Computed values

* MgHg2Zn2Te5 in R3m, R3m order with 29% unlike pairs: r2SCAN ρ_calc 6.132 g/cm^3, nearest-neighbor distance averaged over all atoms 2.725 angstrom, cell length a 4.502 angstrom, cell parameter along the c axis 110.5 angstrom
* BiAsO4 (bismuth arsenate) in I41/amd, no. 141: HSE06 ρ_calc 6.749 g/cm^3, nearest-neighbor distance averaged over all atoms 1.814 angstrom, cell length a 7.286 angstrom, cell parameter along the c axis 6.450 angstrom; vs observed: BiAsO4 (phase not stated): density = 7.14 g/cm³